Calculated properties

C2H5* decomposition to C2H4* + H* on Mo3Si(110); non-spin-polarized r2SCAN+rVV10//rev-vdW-DF2 (remark: the same calculation in rev-vdW-DF2 missed its lab check; these minima needn't be the lowest); forward reaction barrier relative to the local minimum directly before the TS: 1.211 eV; transition-state energy relative to the local minimum just after it on the reaction path: 0.071 eV
(101) surface of α-cristobalite SiO2 with a single-silanol density of 4.9 nm⁻², C atom (in a molecule with no bond to the surface; bonded to 2 C and Si) of intact adsorbed SiPh(OMe)3, coverage 0.61 × 10¹⁴ cm⁻²; r2SCAN+rVV10; bond distance R(C–C): 1.40 angstrom; bonded C–Si distance: 1.85 angstrom; height z (z = 0 at the top heavy atom of the adsorbate-free surface): 3.9 angstrom
atomic H adsorbed on Mo(110) precovered with 5.3 C per nm², 1.12 nm² cell; rev-vdW-DF2 (remark: the surface itself rearranges; the layer rearranges into a lower form than its reference); net adsorbate charge (Bader partitioning of the electron density): -0.47 e; ΔΦ (after minus before adsorption): -0.01 eV; highest unscaled harmonic adsorbate frequency ω_max: 1135 cm^-1
gaseous AgBr, name: silver monobromide; CCSD(T)//ωB97X-D3(BJ) (remark: not checked against measurements; includes a large, rough spin-orbit shift); adiabatic ionization potential: 9.33 eV
Si0.5Ge0.5(100)-(2×1), with one H on each dimer atom, etch step (*Ge)(*GeH)(*Si)SiH + HF(g) → (*Ge)(*Si)SiHF + *GeH2 (HF breaking the Si-Ge dimer bond), at a site where one Si atom starts bonded to H at 1.49, Si at 2.36, Ge at 2.40, Ge at 2.45 Å, 1.22 nm² cell; r2SCAN+rVV10 (remark: one random arrangement of the alloy); d(Si–F) of the new bond in the product: 1.61 angstrom; d(Ge–H) of the new bond in the product: 1.53 angstrom
F_O defect in amorphous InGaZnO4 with a low mass density of 5.24 g cm⁻³, charge: +1, species: fluoride, F neighbors: Ga 1.86 Å, Ga 1.95 Å; DFT (r2SCAN) (remark: a learned potential made the glass); highest harmonic vibrational frequency of the defect atoms (host fixed): 502 cm^-1; Bader charge on that F atom: -0.78 e
gaseous PtH(acac)2(NH2), acac: acetylacetonate; ωB97X-D3(BJ) (remark: a species has a lower, rearranged form); μ_tot: 2.64 D
H/Ge(100), coverage 12.5 H nm⁻², adsorbed on the clean p(2×2) buckled-dimer reconstruction, A = 1.28 nm² per surface cell; HSE06//r2SCAN+rVV10 (remark: a rebuilt layer, which a real surface needn't reach; r2SCAN+rVV10 missed its lab check on level shifts); energy of the slab's highest occupied electronic state, with the vacuum level at zero: -5.10 eV; vacuum-aligned CBM energy of the slab: -3.10 eV
Ru(0001) with 4.0×10¹⁴ Cl/cm² on its terrace, etch step *RuOCl2 + *Cl → RuOCl3(g) (the Ru is an adatom, and takes Cl from the terrace), A = 1.01 nm² per surface cell; rev-vdW-DF2//r2SCAN+rVV10 (remark: not checked against measurements; the open-shell product is less sure); overall reaction energy to the desorbed products: 5.52 eV; energy of the desorbed gaseous product relative to its adsorbed state: 5.10 eV; product desorption energy, starting from its lowest-energy adsorption mode found: 5.55 eV
hexagonal gallium nitride, Li_Ga defect, charge +1, spin 3/2, about Cs symmetry, nucleus: N with 3 Ga at 1.95 Å and 1 Li at 2.20 Å, with the most spin, mean of 3 alike; hybrid DFT (HSE06) (remark: a lower, rearranged state exists; the ground state is unsure); smallest-magnitude principal value of the ¹⁴N hyperfine tensor: -3.02 MHz; ¹⁴N principal hyperfine coupling constant (middle by magnitude): -3.13 MHz; A(¹⁴N) principal value (largest in magnitude): 29.9 MHz; part of the ¹⁴N hyperfine constant a_iso due to core-electron spin polarization: -11.5 MHz
Cl-loss channel forming TeCl⁻ in DEA to gaseous TeCl2; CCSD(T)//ωB97X-D3(BJ) (remark: not checked against measurements); 0 K thermochemical threshold energy: 0.18 eV
amorphous phase of In-Ga-Zn-O with 5:1:3 cation stoichiometry, O atom (neighbours Zn at 1.98 Å (which has 4 O), In at 2.14 Å (5 O), In at 2.20 Å (5 O), In at 2.27 Å (6 O); 2.69 Å from the defect) at an O vacancy holding one H (charge +1; as H on metal; the missing O was bonded to 3 In and 1 Ga; nearest metals Ga at 1.8 Å, In at 2.2 Å, In at 2.3 Å, In at 2.3 Å and In at 3.4 Å); LAK ΔSCF on r2SCAN geometries (remark: not checked against measurements; a learned potential made the glass; without the cell's charged background, about 0.2 eV higher per unit of positive charge); O 1s core-level binding energy shift relative to the O average in the defect-free film: 0.12 eV